Compound, Space group, Case, Method, Remark, Result
bulk solid phase of ScF3, Pm-3m, etch reaction ScF3(s) + Hacac(g) → ScF2(acac)(g) + HF(g), ωB97M-V//r2SCAN+rVV10, only r2SCAN+rVV10 has a lab check's verdict, overall reaction energy per atom removed 2.82 eV
alpha-aluminum oxide, -, "(Cl_O + Va_Al) complex, charge -1, spin 1/2, about C1 symmetry, nucleus: Al with 6 O at 1.85 to 1.97 Å, 3.01 Å from the atom with the most spin", r2SCAN on HSE06 geometries, the isotropic part lacks core polarization, isotropic ²⁷Al hyperfine coupling a -3.25 MHz; axial ²⁷Al hyperfine coupling b (A∥ = a + 2b) 0.61 MHz
orthorhombic ordered Hf0.5Zr0.5O2, "Cmmm, orthorhombic", point defect W_Zr, HSE06, a further charge may be stable, highest stable charge 2 e; lowest stable charge -1 e
adsorbate-free Ag(111) surface, -, "ordered monolayer of the thiol C18H38S (R-SH → RS* + ½ H2, R = octadecyl), 5.56 molecules per nm², 2 per cell", optB88-vdW on rev-vdW-DF2 geometries, this kind of calculation missed its lab check; without the metal adatoms that real thiolates bind; such changes were mostly too negative; noisy by about 0.05 eV, change in work function on coating -0.91 eV
tetragonal (P42/nmc) HfO2 with Pb on 3.12% of the cation sites and compensating vacancies on 1.56% of the O sites, -, "stress-free, one quasi-random Hf31PbO63 cell", HSE06, "not checked against measurements; the tetragonal cell is distorted, and is tetragonal only on average", shortest edge of the pseudocubic cell 5.091 Å; middle edge of the pseudocubic cell 5.100 Å; longest edge of the pseudocubic cell 5.170 Å
C36 NbZn2, P63/mmc, r2SCAN structure, HSE06 + Boltzmann transport with a constant mean free path, not checked against measurements, "transverse orbital magnetoresistance Δρ/ρ (averaged over three axes, with field times mean free path at 100 T nm) 2.3 %; transverse orbital magnetoresistance Δρ/ρ (averaged over three axes, with field times mean free path at 1000 T nm) 64 %; longitudinal orbital magnetoresistance Δρ/ρ (averaged over three axes, with field times mean free path at 100 T nm) 0.57 %; longitudinal orbital magnetoresistance Δρ/ρ (averaged over three axes, with field times mean free path at 1000 T nm) 10 %"
ZrO2, P42/nmc, Ni on Zr's site, HSE06, -, "distance from the Ni atom to its nearest neighbour, O (charge -4) 1.95 Å; displacement of the Ni atom from the lattice site (charge -4) 1.13 Å"
amorphous In-Ga-Zn oxide (In:Ga:Zn = 3:1:2), -, "O atom (bonded to 1 In, 1 Ga and 1 Zn; 3.41 Å from the defect) at interstitial H (charge -1; as a hydroxyl; nearest metals In at 2.7 Å, In at 2.8 Å, In at 2.8 Å, Ga at 2.9 Å and Zn at 3.3 Å)", r2SCAN, "such values missed their lab check; a learned potential made the glass; it may ionize in a larger cell; metals trap two of the electrons, and in HSE06 such forms are almost never as stable as charge +1", quadrupole coupling C_Q of ¹⁷O 6.34 MHz; field-gradient asymmetry η 0.56
polar-oriented Al0.25Ga0.75N with Si3N4 overlayers, -, "model's only N atom bonded to two Al, one Ga and one Si in the Al0.25Ga0.75N in a stack", PBEsol on HSE06 geometries, atoms' shifts narrowly missed their lab check; one small model of the interface, initial-state N 1s binding-energy shift (relative to the mean line inside the Al0.25Ga0.75N) 0.45 eV
Ti5Si3, P63/mcm, "(10-11) top surface, current in that plane and perpendicular to [-12-10], single crystal with fully diffuse surfaces", r2SCAN + a Boltzmann size-effect model, not checked against measurements; its bulk resistivity comes from a calculation that missed its lab check, thin-film resistivity at 295 K (5 nm thick) 76.1 μΩ cm; thin-film resistivity at 295 K (10 nm thick) 62.2 μΩ cm; thin-film resistivity at 295 K (20 nm thick) 55.2 μΩ cm
clean β-Si3N4(0001) surface, -, "surface N atom (bonded to N and 2 Si; 0.1 Å below the adsorbate-free surface's top heavy atom) beside reacted O3 (split into O (on Si) and O2 (on N and Si)), coverage 0.67 per nm²", HSE06 ΔSCF on r2SCAN+rVV10 geometries, "its lab check passed, but had no case like this; the surface is metastable, as it has a lower form; other products may be lower; less sure, as electrons probably drifted into a level that the hole pulls down", "core-level N 1s binding energy (from the vacuum level of the adsorbate-free surface, calibrated to one measured line) 404.93 eV; core-level N 1s binding-energy shift (relative to the substrate's own line) 2.27 eV"
"Si(100)-(2×1), with one H on each dimer atom", -, "Ta atom (bonded to 5 F and H) of intact adsorbed TaF5, coverage 0.85 per nm²", r2SCAN ΔSCF on r2SCAN+rVV10 geometries, "not checked against measurements; less sure, as electrons probably drifted into a level that the hole pulls down; less sure for a transition metal in a compound", core-level Ta 4f7/2 binding-energy shift (relative to Ta bonded to 5 F in gaseous TaF5) -2.72 eV; final-state (screening) part of the Ta 4f7/2 shift (relative to Ta bonded to 5 F in gaseous TaF5) -2.15 eV
"hydroxylated α-cristobalite SiO2(101) (single silanols, 4.9 OH/nm²)", -, "C atom (in C12H14Hf; bonded to 3 C and Hf; one of 2 alike) of the adsorbed product of the step O-Hf(MeCp)2(OMe)* + H → O-Hf(MeCp)2* + MeOH (earlier: Hf(MeCp)2Me(OMe) binds at O-H and loses Me as CH4), coverage 0.61 per nm²", r2SCAN ΔSCF on r2SCAN+rVV10 geometries, not checked against measurements; the product may have lower forms, core-level C 1s binding-energy shift (relative to C bonded to 3 C and Hf in gaseous Hf(MeCp)2Me(OMe)) 0.02 eV; initial-state part of the C 1s shift (relative to C bonded to 3 C and Hf in gaseous Hf(MeCp)2Me(OMe)) 0.56 eV; final-state (screening) part of the C 1s shift (relative to C bonded to 3 C and Hf in gaseous Hf(MeCp)2Me(OMe)) -0.54 eV
rutile TiO2 with 1 La for Ti and 1 Cl for O in 8 formula units, -, "lowest arrangement found, stress-free, space group Imm2", r2SCAN+rVV10, not checked against measurements, effective coordination number of La 5.8; largest displacement of La from its ideal site 0.33 Å; largest displacement of O from its ideal site 0.45 Å; largest displacement of Cl from its ideal site 0.00 Å
cubic aluminum nitride, "F-43m, cubic", "substitutional B on the Al site at the (111) intrinsic stacking fault, charge 0, relative to its site in the bulk", r2SCAN (VASP), not checked against measurements, "site energy (0.3 Å from the fault's middle towards the cation face, in hexagonal stacking) -0.074 eV; site energy (2.2 Å from the fault's middle towards the anion face, in hexagonal stacking) -0.056 eV; site energy (2.8 Å from the fault's middle towards the cation face, in cubic stacking) -0.016 eV; site energy (4.7 Å from the fault's middle towards the anion face, in cubic stacking) 0.003 eV; site energy (12.3 Å from the fault's middle towards the anion face, in cubic stacking) 0.000 eV"
a parallel bilayer of SnSe2 on GaSe in AbbA BcA stacking, -, "sites lettered from the bottom, anions in capitals, strained to a common lattice", rev-vdW-DF2 with spin-orbit coupling, not checked against measurements, valence band maximum relative to the vacuum above (at 0.21 of the way from Γ to K) -5.894 eV; share of the valence band maximum on layer 1 from the bottom 77 %; share of the valence band maximum on layer 2 from the bottom 23 %; conduction band minimum relative to the vacuum above (at M) -5.404 eV; share of the conduction band minimum on layer 1 from the bottom 4 %; share of the conduction band minimum on layer 2 from the bottom 96 %